DFT results

According to ωB97M-V//ωB97X-D3(BJ), ion-pair production in the gas phase (e + MgClI → MgCl⁺ + I⁻ + e) (remark: not checked against measurements) has a thermochemical onset at 0 K of 8.08 eV.
According to ωB97M-V//ωB97X-D3(BJ), the gas-phase DEA channel GaH3(py) + e⁻ → GaH3⁻ + py (py: pyridine) (remark: not checked against measurements) has a thermochemical onset at 0 K of 0.67 eV.
According to PBE0-D3(BJ)//ωB97X-D3(BJ), the gas-phase dissociative ionization e⁻ + AsH(tBu) → AsH + tBu⁺ + 2 e⁻ (remark: not checked against measurements) has a thermochemical onset at 0 K of 8.89 eV.
According to ωB97M-V//ωB97X-D3(BJ), the BF⁺ + Br + 2e⁻ channel in electron ionization of gaseous BFBr (remark: not checked against measurements) has a thermochemical onset at 0 K of 12.99 eV.
At the ωB97M-V//ωB97X-D3(BJ) level, the TiF3(AsH3)⁻ + F dissociation channel of electron attachment to an isolated TiF4(AsH3) molecule (remark: not checked against measurements) shows a thermochemical onset at 0 K of 4.52 eV.
According to B2GP-PLYP-D3(BJ)//ωB97X-D3(BJ), the gas-phase dissociative electron attachment e⁻ + GeEt2Cl2 → GeEtCl2 + C2H5⁻ (remark: not checked against measurements) has a thermochemical onset at 0 K of 3.55 eV.
At the B2GP-PLYP-D3(BJ)//ωB97X-D3(BJ) level, the gas-phase dissociative ionization e⁻ + AlMeI2 → AlMeI + I⁺ + 2 e⁻ (remark: not checked against measurements) shows a thermochemical onset at 0 K of 13.80 eV.
At the ωB97M-V//ωB97X-D3(BJ) level, the gas-phase dissociative ionization e⁻ + BH2Me → BH2 + CH3⁺ + 2 e⁻ (remark: not checked against measurements) shows a thermochemical onset at 0 K of 14.31 eV.
According to ωB97M-V//ωB97X-D3(BJ), the gas-phase dissociative ionization e⁻ + CH2NHMe → MeN=CH2⁺ + H + 2 e⁻ (parent molecule: methylaminomethyl radical) (remark: not checked against measurements) has a thermochemical onset at 0 K of 10.49 eV.
According to B2GP-PLYP-D3(BJ)//ωB97X-D3(BJ), the gas-phase dissociative electron attachment e⁻ + PCl3 → PCl2 + Cl⁻ (remark: not checked against measurements) has a thermochemical onset at 0 K of -0.33 eV.
According to ωB97M-V//ωB97X-D3(BJ), ion-pair production in the gas phase (e + Si(O)HBr → SiHBr⁺ + O⁻ + e) (remark: not checked against measurements) has a thermochemical onset at 0 K of 13.45 eV.
According to ωB97M-V//ωB97X-D3(BJ), the gas-phase ion-pair formation e⁻ + Ru(CO)4(PMe3) → Ru(CO)3(PMe3)⁻ + CO⁺ + e⁻ (remark: not checked against measurements) has a thermochemical onset at 0 K of 14.54 eV.
At the CCSD(T)//ωB97X-D3(BJ) level, the gas-phase ion-pair formation e⁻ + Zr(OEt) → Zr⁺ + OEt⁻ + e⁻ (remark: not checked against measurements; an atom's spin-orbit lowering may be too small) shows a thermochemical onset at 0 K of 9.92 eV.
At the B2GP-PLYP-D3(BJ)//ωB97X-D3(BJ) level, the gas-phase dissociative electron attachment e⁻ + Ir(acac)(CO)2 → Ir(CO)2 + acac⁻ (acac: acetylacetonato) (remark: not checked against measurements) shows a thermochemical onset at 0 K of 1.97 eV.
According to B2GP-PLYP-D3(BJ)//ωB97X-D3(BJ), the gas-phase ion-pair formation e⁻ + ReO2Me → Re(O)Me⁺ + O⁻ + e⁻ (remark: not checked against measurements; a ground state's spin is unsure) has a thermochemical onset at 0 K of 14.16 eV.
At the r2SCAN-D4//ωB97X-D3(BJ) level, the gas-phase dissociative electron attachment e⁻ + LaMe → La⁻ + CH3 (remark: not checked against measurements; an atom's spin-orbit lowering may be too small) shows a thermochemical onset at 0 K of 2.05 eV.